Task: estimate the HSE06-D3(BJ)//r2SCAN+rVV10 result for the reaction In* + 3 F* + 3 H2O(g) → In vacancy + In(OH)3(g) + 3 HF(g) at a top In atom (originally bonded to 3 O and 3 F) on fluorinated bixbyite In2O3(111) with 3.4 F/nm² (1.78 nm² cell) (remark: r2SCAN+rVV10 missed its lab check on which materials etch).
Answer: energy of the overall reaction per atom removed 6.97 eV

Task: estimate the DFT (r2SCAN) result for an O atom (bonded to 1 In, 1 Ga and 1 Zn; 2.35 Å from the defect) at interstitial H (charge +1; as a hydroxyl; nearest metals Ga at 2.5 Å, Ga at 2.5 Å, Ga at 3.3 Å, Zn at 3.4 Å and Ga at 3.5 Å) in amorphous InGaZnO_x (In/Ga/Zn molar ratio 1/3/2) (remark: not checked against measurements; a learned potential made the glass; without the cell's charged background, about 0.2 eV higher per unit of positive charge; with the core hole its sign may differ).
Answer: initial-state O 1s binding energy relative to the average for oxygen in the defect-free film 0.23 eV and initial-state O 1s core-level shift (CLS) from the same atom's binding energy in the pristine structure 0.22 eV

Task: estimate the LAK ΔSCF on r2SCAN geometries result for an O atom (neighbours Ga at 1.84 Å (which has 4 O), In at 2.01 Å (4 O), In at 2.31 Å (6 O)) in amorphous InGaZnO_x (In/Ga/Zn molar ratio 2/1/3) (defect-free, quenched sample 6) (remark: not checked against measurements; a learned potential made the glass).
Answer: core-electron binding energy shift ΔCEBE of O 1s from the O mean in the defect-free film 0.15 eV

Task: estimate the HSE06 ΔSCF on r2SCAN geometries result for a Ga atom (with a share of the trapped electrons; neighbours O at 1.89, 1.93 and 1.96 Å; nearest metal In at 2.77 Å; 1.69 Å from the defect) at an O vacancy with one H 3.2 Å away (charge -1; as H on metal; the missing O was bonded to 3 In and 1 Ga; the metals nearest to the vacant site are Ga at 1.7 Å, In at 1.8 Å, In at 2.5 Å, Ga at 3.6 Å and Ga at 3.7 Å) in amorphous In-Ga oxide (In:Ga = 1:1) (remark: not checked against measurements; a learned potential made the glass; metals trap two of the electrons, and in HSE06 such forms are almost never as stable as charge +1; without the cell's charged background, about 0.2 eV higher per unit of positive charge).
Answer: core-electron binding energy shift ΔCEBE of Ga 2p from the Ga mean in the defect-free film -0.48 eV

Task: estimate the DFT (r2SCAN) result for polar orthorhombic (Pca21) HfO2 with Mg on 3.12% of the cation sites and Ta on 6.25% of the cation sites (stress-free, one quasi-random Hf29Ta2MgO64 cell, uniform polarization reversal through the tetragonal structure) (remark: not checked against measurements).
Answer: polarization reversal barrier 79.0 meV per formula unit, ΔE between final and initial polarization states, E_final − E_initial, with dopants kept on their original sites -1.6 meV per formula unit and ferroelectric polarization P_s along c, half of the total reversal 2P_s 51.8 μC/cm²

Q: What does DFT (r2SCAN) give for N at the O position next to Y at the Zr position in ordered Hf0.5Zr0.5O2 [#7] (polar orthorhombic phase, Hf and Zr in alternate (001) planes, charge +2, on the O site with 2 Hf at 2.04 to 2.13 Å and 1 Zr at 2.17 Å)?
A: The net Bader charge of one oxygen atom located 2.2 Å from the centre of the defect is -0.90 e, the net Bader charge of one oxygen atom located 2.3 Å from the centre of the defect is -1.35 e, the net Bader charge of one hafnium atom located 2.4 Å from the centre of the defect is 2.53 e, the net Bader charge of one oxygen atom located 2.5 Å from the centre of the defect is -1.33 e, the net Bader charge of one oxygen atom located 2.6 Å from the centre of the defect is -1.35 e and the net Bader charge of one hafnium atom located 2.6 Å from the centre of the defect is 2.61 e.

Task: estimate the DFT (r2SCAN) result for Ca on Al's site next to Ge on Al's site in alpha-Al2O3 [R-3c] (in its lowest form at each charge) (remark: not checked against measurements).
Answer: ΔV_rel (q = +2, E_F = E_V) 15.1 Å3 and charge-state +2 relaxation volume, Fermi level pinned to the conduction band edge 31.0 Å3

Task: estimate the DFT (r2SCAN) result for an O atom (bonded to 2 In and 2 Ga at 1.97 to 2.19 Å) in amorphous In-Ga mixed oxide with a molar In-to-Ga ratio of 2:1 (defect-free, quenched sample 5) (remark: such values missed their lab check; a learned potential made the glass).
Answer: ¹⁷O quadrupolar coupling constant C_Q 3.01 MHz and EFG asymmetry parameter η 0.72

Q: What does hybrid DFT (HSE06) give for O on As's site next to a vacancy of As in zinc-blende GaAs [F-43m] (net spin 0 μB at charge 0 and 1 μB at charge -1) (remark: one charge is never the lowest (negative U); the same atoms are lower as another defect; such energies were too low in their lab check)?
A: The vertical absorption energy for exciting an electron from the defect at charge -1 to the conduction band is 0.51 eV and the photon energy of vertical emission on hole capture at charge -1, if radiative is 0.84 eV.

Task: estimate the r2SCAN+rVV10 result for the reaction I(g) → I(surface) on initially clean Ru(10-10) after adsorption of 13.1 I atoms per nm² (0.92 nm² cell) (remark: this method missed its lab check; a rebuilt layer, which a real surface needn't reach; its electronic state is in doubt; r2SCAN+rVV10's magnetism here may be an artefact).
Answer: average reaction energy from zero to this coverage -2.41 eV

Q: What does DFT-PBEsol give for one adsorbed V atom on an Hf(0001) substrate?
A: The d_min(adatom–Hf) at the lowest-energy adsorption site is 2.69 Å, the adatom height at the lowest-energy site, relative to the outermost atom of the clean surface is 1.97 Å, the magnitude of the adatom's Hirshfeld magnetic moment (spin only) at the lowest-energy site is 2.83 Bohr magnetons and the hcp versus fcc hollow energy difference, hcp minus fcc is 0.010 eV.

Task: estimate the r2SCAN+rVV10 result for clean hexagonal La2O3(0001) after uptake of 3.3 HCl/nm² (1.20 nm² cell) (remark: a rebuilt layer, which a real surface needn't reach; from a provisional projection).
Answer: avg. ICOHP (La–O back bonds, intact), before modification, surface La binding 1 added Cl -3.28 eV and final-state average ICOHP of the unbroken back bonds to O of surface La atoms having 1 added Cl neighbours -3.12 eV

Q: What does RPBE on r2SCAN geometries give for Au migration by the vacancy mechanism in RuSi [Pm-3m] (on Si's site, paired with a vacancy of Si) (remark: not checked against measurements; activation energies built on it missed their lab check)?
A: The barrier to long-range 3D migration is 1.95 eV and the E_saddle,max (solute hops) − E_min (solute–vacancy pair) is 1.95 eV.

Task: estimate the result of a mean-field microkinetic model on rev-vdW-DF2 (worse than guessing on published processes) for thermal ALD of Mo on Mo(111) using MoO2Cl2 and CH3OH (doses: 10 Pa for 2 s then 100 Pa for 10 s, with 5 s purges) (remark: this model missed its lab check; self-limited growth).
Answer: net Mo atom uptake per ALD cycle at 400 °C 0.53 atoms/nm²

Task: estimate the PBEsol + Landauer transport result for the bcc W Σ5 (310)[001] symmetrical tilt grain boundary containing Zn (substituting for W, 3.15 solute atoms per nm²) (remark: the same calculation in r2SCAN missed its lab check on pure metals' clean boundaries; may not be converged).
Answer: additional specific resistance due to the solute 0.4 fΩ m², specific resistance 1.43 fΩ m², ⟨R⟩, average electron reflection probability 57.7 % and Landauer conductance per unit area 0.4031 ×10¹⁵ S/m²

Task: estimate the HSE06 on r2SCAN geometries result for an O atom (bonded to 2 Ga and 1 Zn at 1.84 to 2.07 Å) in amorphous Ga-Zn mixed oxide with a molar Ga-to-Zn ratio of 5:1 (defect-free, quenched sample 7) (remark: such values missed their lab check; a learned potential made the glass).
Answer: ¹⁷O quadrupolar coupling constant C_Q -5.29 MHz

Task: estimate the PBEsol on HSE06 geometries result for Li at the Al position next to Li at the Al position in 2H-AlN (charge -1, spin 1/2, about C1 symmetry, nucleus: N with 1 N at 1.40 Å, 2 Al at 1.93 to 1.94 Å and 1 Li at 2.03 Å, 1.4 Å from the atom with the most spin) (remark: the ground state is unsure; the sign means little, as η is near 1).
Answer: ¹⁴N nuclear quadrupole coupling constant -4.00 MHz

Task: estimate the DFT (r2SCAN) result for the recoil ejection of SiF2(OH) from the surface of HF-dosed α-cristobalite SiO2(101) (3.7 nm⁻² HF on a surface with 4.9 nm⁻² F) (kick along the outward normal to the group SiF2(OH) as a whole, which has 1 Si-O bond to the surface and whose Si lies 1.03 Å below the highest atom, 1.63 nm² cell at 0 K) (remark: not checked against measurements).
Answer: rigid separation energy of neutral SiF2(OH) from the surface (no atoms relaxed) 6.70 eV

Task: estimate the rev-vdW-DF2 result for CH2CC on Al-terminated NiAl(100).
Answer: q_ads (Bader) -2.63 e, work function change upon adsorption at one adsorbate per 1.0 nm² 0.04 eV and highest-frequency harmonic mode of the adsorbate 3063 cm-1

Task: estimate the hybrid DFT (HSE06) result for substitutional Pt on the Si site with added H near the Si4O5N2/Si(001) interface (3.4 Å into the Si from interface 1) (remark: one site in one model; not checked against measurements).
Answer: passivation energy relative to H2 molecules (negative if exothermic) with the Fermi level at Si midgap -0.01 eV

Q: What does RPBE on r2SCAN geometries give for Hf interstitial in a-W2C (relaxed from the largest voids, mean over sites) (remark: not checked against measurements; a learned potential made the glass; an estimate, as the glass settled further at some sites; the glass settled further at some sites)?
A: The insertion energy relative to bulk Hf is 0.10 eV.

Task: estimate the r2SCAN on r2SCAN+rVV10 geometries result for a free-standing (-111) film of 6 cation layers cut from monoclinic (P21/c) ZrO2 (bare, doped with 1 Ba for Zr and 1 O vacancy per 44 Å² cell, dopants in the second cation layer) (remark: not checked against measurements).
Answer: incorporation energy per Ba dopant from rocksalt BaO, with monoclinic ZrO2 as by-product 1.497 eV per Ba and change in vacuum-level offset upon doping (face nearer the dopants minus far face) -0.41 eV

Task: estimate the RPBE on r2SCAN geometries result for the recoil ejection of F from the surface of initially bare Ge(100), with buckled dimers (p(2×2)), then modified (added F: 1.6 per nm²) (kick along the outward normal to the F atom, which has 1 F-Ge bond to the surface and is outermost, 1.28 nm² cell at 0 K) (remark: the same calculation in r2SCAN missed its lab check on differences between elements' cohesive energies).
Answer: single-point removal energy of neutral F with no geometry optimization 4.60 eV

Q: What does PBEsol on HSE06 geometries give for As at the N position next to Sc at the Ga position in wurtzite GaN [#186] (charge +2, spin 1, about Cs symmetry, nucleus: As with 3 Ga at 2.39 to 2.41 Å and 1 Sc at 2.52 Å, part of the defect and with the most spin)?
A: The C_Q(⁷⁵As) is -209 MHz and the net unpaired spin inside the atomic Voronoi polyhedron is 0.610 electrons.

Q: What does r2SCAN+rVV10 give for the reaction InCH3(g) → InCH3* (adsorption of a growth species) on clean InAs(001)-β2(2×4) (2.96 nm² cell) (remark: not checked against measurements)?
A: The adsorption energy E_ads (negative if bound) is -1.95 eV.

Q: What does r2SCAN+rVV10 give for hexagonal 2H-MoTe2 (P63/mmc) with Mo sites 4.17% occupied by Ta (5.4×10²⁰ dopants/cm³) (bulk layered crystal, periodic array of neutral dopants, at the undoped r2SCAN+rVV10 lattice, site symmetry -6m2) (remark: not checked against measurements)?
A: The average Ta nearest-neighbor distance is 2.763 Å, the Ta off-center displacement is 0.00 Å and the average first-nearest-neighbor (1NN) distance at the host site prior to substitution is 2.722 Å.

Q: What does DFT (r2SCAN) give for a Ga atom (bonded to 4 O; 3.97 Å from the defect) (the lower in shift of 2 such) at an O vacancy with one H 4.2 Å away (charge -1; as H on metal; the missing O was bonded to 4 Zn; the metals nearest to the vacant site are Zn at 1.5 Å, Zn at 1.7 Å, In at 2.1 Å, Zn at 2.7 Å and Zn at 3.3 Å) in amorphous In-Ga-Zn oxide (In:Ga:Zn = 1:1:4) (remark: not checked against measurements; a learned potential made the glass; it may ionize in a larger cell; metals trap two of the electrons, and in HSE06 such forms are almost never as stable as charge +1; without the cell's charged background, about 0.2 eV higher per unit of positive charge; with the core hole its sign may differ)?
A: The initial-state Ga 1s binding energy relative to the average for gallium in the defect-free film is -0.18 eV and the initial-state Ga 1s core-level shift (CLS) from the same atom's binding energy in the pristine structure is -0.02 eV.

Task: estimate the TASK result for near-interface V_O, a-Al2O3 on bixbyite In2O3(001) (4.0 Å into the amorphous Al2O3 from interface 1, at a site bonded to 3 Al) (remark: one site in one model; one charge is only metastable; includes a wider rearrangement of the stack; not converged with the cell's size; a lower structure may be missing; the same calculation in HSE06 missed its lab check).
Answer: ε(+2/+1) above E_V of bixbyite In2O3 3.56 eV and ε(+2/0) above E_V of bixbyite In2O3 3.11 eV

Task: estimate the HSE06 on r2SCAN geometries result for an O atom (bonded to 4 In; 2.77 Å from the defect) at an O vacancy holding one H (charge +1; as H on metal; the missing O was bonded to 3 In; nearest metals In at 2.0 Å, In at 2.5 Å, In at 3.2 Å, In at 3.3 Å and Ga at 3.5 Å) in amorphous InGaZnO_x (In/Ga/Zn molar ratio 3/2/1) (remark: such values missed their lab check; a learned potential made the glass).
Answer: ¹⁷O quadrupolar coupling constant C_Q -2.90 MHz

Q: What does r2SCAN+rVV10 give for the reaction Si-O + NH3 → Si-NH2 + H-O of one molecule with one Si-O bond in Y2Si2O7 (amorphous) (at one 1.64 Å bond picked as typical, with the attacked Si bonded to 4 O, and the leaving O to 1 Si and 2 Y at angles of 121° and 128° to the bond) (remark: not checked against measurements; a learned potential made the glass; other bonds change too; the search is unsure in glasses with a metal)?
A: The insertion energy of the intact molecule from the gas phase to a site beside the bond in the empty glass is 0.05 eV.

Task: estimate the r2SCAN+rVV10 on rescaled r2SCAN geometries result for He hopping between interstitial positions in RuO2 [#136] (remark: not checked against measurements; run without spin, though r2SCAN would give the crystal moments).
Answer: migration energy for three-dimensional diffusion excluding zero-point energy 1.58 eV and activation energy for three-dimensional migration including r2SCAN zero-point energy 1.60 eV

Q: What does r2SCAN+rVV10 give for a surface Si atom (bonded to 4 Ni and Si, and to Pt of the adsorbate; 0.1 Å above the adsorbate-free surface's top heavy atom) beside reacted Pt(MeCp)Me3 (split into C2H6Pt (on Ni and Si), C6H7 (on Ni and Si) and CH3 (on Si)) on bare NiSi(010), in the setting Pnma, whose b is the shortest axis (coverage 0.89 per nm²) (remark: the thin slab distorts; the surface is metastable, as it has a lower form; other products may be lower)?
A: The shortest Si-Ni bond distance is 2.28 Å, the maximum Si–Ni bond length is 2.46 Å, the bond distance R(Si–Si) is 2.51 Å and the surface–adsorbate Si–Pt bond length is 2.37 Å.